DFT results

HgSe(110) surface [Pmn2_1], 7.8 Å thick film; DFT (LDA); ionization energy: 5.62 eV [lab value: HgSe (F-43m): ionisation energy = 5.8 eV (photoelectric threshold)]
FrAsH(010) surface [C2/m], 11.5 Å thick film; HSEsol; ionization energy: 2.33 eV
Ba2ZnNAs(010) surface [P2_1/m], 6.2 Å thick film; DFT (r2SCAN); ionization energy: 3.03 eV
InGa4Sb5(100) surface [I-4], 14.7 Å thick film; HISS+SOC; ionization energy: 5.03 eV
CdZn4SeTe4(11-20) surface [R3m], 4.3 Å thick film; DFT-PBEsol; ionization energy: 5.46 eV
Rb2PbO3 [Pnma], (110) surface, 7.9 Å film; PBEsol+D3; ionization energy: 3.88 eV
BeZnS2, (010) film, about 7 Å thick ({110} on the underlying cubic axes); vdW-DF3-opt2; ionization energy: 6.48 eV
Fr2TlAlF6(110) surface [Fm-3m], 6.4 Å thick film; r²SCAN+D3(BJ); ionization energy: 7.00 eV
BaCrS2(001) surface [P4/nmm], 9.0 Å thick film; hybrid DFT (HSE06); ionization energy: 3.56 eV
LiRhS2(10-10) surface [P-3m1], 12.4 Å thick film; DFT (LDA); ionization energy: 5.59 eV
CdZn2S3(010) surface [Cc], 17.6 Å thick film; PBEsol+D3(BJ); ionization energy: 6.00 eV
Si(110) surface [C2/m], H-terminated 10.8 Å slab; DFT (r2SCAN); ionization energy: 5.48 eV
GdNbO4(101) surface [I4_1/a], 9.4 Å thick film; DFT (r2SCAN); ionization energy: 5.65 eV
MgIn2Po4(101) surface [I-42m], 17.1 Å thick film; HISS; ionization energy: 5.55 eV
UO2F2, sheet; DFT-PBEsol; ionization energy: 8.82 eV
Al2B2N3As [Cm], (010) surface, 6.6 Å film; hybrid DFT (HSE06); ionization energy: 4.87 eV
MgCd4Se5(100) surface [I-4], 9.6 Å thick film; DFT-PBEsol; ionization energy: 5.54 eV
InGaCl6, sheet; HSEsol; ionization energy: 8.95 eV
Ti3AsSe3 [P63/m], (0001) surface, 3.5 Å film; hybrid DFT (HSE06) (remark: doubtful: this k-mesh is coarse for a metal); ionization energy: 5.47 eV
InGa2TeSe2 [Cm], sheet, 2-layer-thick film; vdW-DF-cx (remark: doubtful); ionization energy: 5.05 eV
Ba5Se4Te(100) surface [Immm], 9.4 Å thick film; DFT (r2SCAN); ionization energy: 4.12 eV
GaAl4P4As [Cm], (010) surface, 5.8 Å film; PBEsol+D3; ionization energy: 5.54 eV
InGa3Se3S [Pm], sheet, 1L; HSE06+D3 (remark: doubtful); ionization energy: 6.48 eV
Ga4SeS3 [C2/m], sheet, 2-layer-thick film; r²SCAN+D3(BJ); ionization energy: 5.98 eV